## monoclinic IrPt₂PdSi₄ in Pm, #6, under +2% of biaxial strain in the (001) plane (on the ordered crystal's own axes)
r2SCAN results
N(E) within ~0.4 eV of EF: 0.222 states/eV per atom

## GaAlN2, (11-20) film, about 8 Å thick
PW91 results
valence band maximum below the vacuum level: 5.74 eV

## monoclinic ordered Hf₀.₂₅Zr₀.₅Ti₀.₂₅Si in Pm, #6, Vac(Hf)⁰, 32-atom cell, from the pure elements
PET-OMAD-S (machine-learned potential) results
defect formation energy: 3.50 eV

## Heusler ScAu₂In
PET-MAD-S 1.6 (machine-learned potential) results
E_f: -0.68 eV atom⁻¹

## V5B2Si in Fmmm, C substituting for B, 1 in 8
r2SCAN results
N(E) within ~0.4 eV of EF: 0.390 states/eV per atom

## cubic Au₃NbSe₄ in P4̄3m, #215
PBE results
volume per atom: 28.8 Å^3/atom

## (110) B2 KCl surface in Pm3̄m, #221, 15.9 Å film
PBEsol results
valence band maximum below the vacuum level: 5.56 eV
observed: KCl (Fm-3m): ionisation energy 8.72 eV (photoelectric threshold)

## hexagonal WSeTe in P6₃mc, #186, freestanding sheet, 2 layers
rVV10 results
remark: doubtful
EA: 3.43 eV